First-principles data

Formula; Space group; Case; Theory; Remark; Result
Os; P63/mmc; slip by 1/3[-12-10] on (10-10), under 3% compressive strain along the plane's normal, counting the work against that constant stress; PBEsol on r²SCAN geometries; not checked against measurements; γ_us (normal and lateral relaxation) 2011 mJ/m²
clean platinum (111) surface; -; "reaction Hf(NMe2)4 → Hf(NMe2)3* + NMe2* (Hf(NMe2)4 = tetrakis(dimethylamido)hafnium) at a full inhibitor layer of 3-hexyne (bound by hexyne → C6H9* + ½ H2; 3.0 per nm²), less one molecule per cell,, 1.67 nm² slab cell, gas phase at 10 Pa"; transition-state theory on rev-vdW-DF2//r²SCAN+rVV10; "not checked against measurements; an unconfirmed saddle; the product can fall back, so it assumes a further step that takes 1 s; with estimated vibrations"; "common logarithm of the net per-site reaction rate in s⁻¹ at 150 °C, competition from other reactions ignored -28.4; common logarithm of the net per-site reaction rate in s⁻¹ at 250 °C, competition from other reactions ignored -26.5; common logarithm of the net per-site reaction rate in s⁻¹ at 350 °C, competition from other reactions ignored -25.1"
4H-SiC; P63mc, no. 186; N interstitial neighboring an As atom occupying a Si lattice site, 4H polytype, charge +1, spin 1/2, on the quasi-cubic site of Si, about C1 symmetry, nucleus: N with 1 C at 1.35 Å and 2 Si at 1.70 to 1.72 Å, part of the defect, 1.35 Å from the atom with the most spin; hybrid DFT (HSE06); -; "isotropic part of the nitrogen-14 hyperfine tensor -2.23 MHz; b(¹⁴N) in A∥ = a + 2b 5.05 MHz; ¹⁴N nuclear quadrupole coupling constant -3.43 MHz; asymmetry parameter η 0.25; integrated spin magnetization in the atom's Voronoi volume 0.078 electrons; p-projected spin magnetization within the atom's PAW sphere 0.046 electrons"
Zn(C2H5)(dmap) adsorbed on Cu(111); -; dmap: 1-dimethylamino-2-propoxide; rev-vdW-DF2; this method missed its lab check; "adsorption energy E_ads (negative = bound) -1.51 eV; formation energy (reference states: Zn(s), CH4(g), H2O(g), NH3(g), H2(g)) 4.89 eV"
monoclinic HfO2; -; H interstitial neighboring a C atom occupying an O lattice site, charge 0, spin 1/2, on the O site with 3 Hf at a mean 2.08 Å, about C1 symmetry, nucleus: C with 1 H at 1.10 Å and 3 Hf at 2.18 to 2.30 Å, part of the defect and with the most spin; hybrid DFT (HSE06); this charge is never the stable one; "isotropic HFCC for ¹³C 49.7 MHz; axial component b of the carbon-13 hyperfine tensor (A∥ = a + 2b) 63.7 MHz; integrated spin magnetization in the atom's Voronoi volume 0.687 electrons; s contribution to the site's PAW-sphere spin magnetisation 0.019 electrons; p-projected spin magnetization within the atom's PAW sphere 0.358 electrons"
hydrogen interstitial defect in amorphous In-Ga-Zn oxide of metal composition In:Ga:Zn = 10:1:1; -; N = 177 atoms, sample 3; HISS; "a learned potential made the glass; the activation energy is too high, to judge by measurements"; long-range E_m from the lowest-energy site in the +1 charge state 1.40 eV
AlMe3 adsorbed on chlorinated rutile TiO2(110), with 2.6 terminal Cl and 2.6 bridging Cl per nm²; -; coverage 0.87 per nm², intact; r²SCAN+rVV10; "not checked against measurements; depends on the slab's thickness; at best metastable, as a reacted form is lower in r2SCAN+rVV10"; energy of adsorption from one-half of an isolated hexamethyldialuminum molecule -0.62 eV
β-Ga2O3 (C2/m) with substitutional Tl_Ga at a concentration of 1.6×10²¹ cm⁻³ (4.17% of Ga sites); -; periodic neutral impurity centers of C_1h symmetry, 6 O in the first coordination shell, pristine r2SCAN lattice vectors, non-SOC calculation; TASK on r²SCAN geometries; not checked against measurements; number of free carriers per dopant atom in the host bands 0.00
reaction Al(dmap)Cl2* → AlCl2* + dmap* on Al/Ni-terminated NiAl(110); -; dmap: 1-dimethylamino-2-propoxide; harmonic transition-state theory on RPBE//rev-vdW-DF2; "an adsorbate has partly split; DFT didn't follow the whole path"; "log10(k_1/s⁻¹), forward step, T = 200 °C 1.2; log10(k_1/s⁻¹), forward step, T = 300 °C 3.3; log10(k_1/s⁻¹), forward step, T = 400 °C 4.8"
CH3CO* fragmentation step giving CH3* + CO* on an Ir(111) slab; -; -; rev-vdW-DF2; this method missed its lab check; activation barrier relative to the adsorbed reactant 1.35 eV
bulk InAs (F-43m) in which 3.7% of the arsenic sites are occupied by sulfur (impurity density 6.6×10²⁰ cm⁻³); -; non-SOC calculation, ordered array of charge-neutral dopants, undoped r2SCAN+rVV10 cell parameters; HSE06 on r²SCAN geometries; not checked against measurements; electron–dopant scattering potential (rms matrix element × cell volume) for states 0.60 Å⁻¹ apart and 1.21 eV from the band edge 150 eV Å³
ZrSi2(111) surface; Cmcm, no. 63; outer planes as cut: Zr/Zr/Si/Si2 at depths of 0.0/0.7/0.9/1.7 Å, axes: 3.7 × 14.8 × 3.7 Å; optB88-vdW//rev-vdW-DF2; not checked against measurements; surface energy γ (at mid-range chemical potentials) 2.33 J/m²